First-principles data

| Formula | Space group | Functional | Remark | Highest polar longitudinal frequency [cm-1] |
|---|---|---|---|---|
| RbCuO | I4/mmm | DFT (r2SCAN) | - | 635 |
| CuGaTeSe | I212121 | r2SCAN and r2SCAN+rVV10 | - | 240 |
| Cs3BP2 | C2/c | r2SCAN and r2SCAN+rVV10 | - | 1169 |
| RbNiCl3 | P63/mmc | r2SCAN+U and HSE06 | - | 281 |
| AuIrS2 | P6_3/mmc | DFT (r2SCAN) | - | 410 |
| NaAlI4 | Pnma | r2SCAN and r2SCAN+rVV10 | - | 367 |
| SrNiF5 | C2/c | r2SCAN+U and HSE06 | has imaginary modes | 718 |
| Ca2Zr7O16 | R-3 | DFT (r2SCAN) | - | 746 |
| Ca4Al6O12Te | I-43m | DFT (r2SCAN) | - | 914 |
| Mg3Ni3PdO8 | R-3m | r2SCAN+U and HSE06 | - | 669 |
| RbTbCdTe3 | Cmcm | r2SCAN and r2SCAN+rVV10 | - | 173 |
| K3SbS4 | I-43m | r2SCAN and r2SCAN+rVV10 | - | 378 |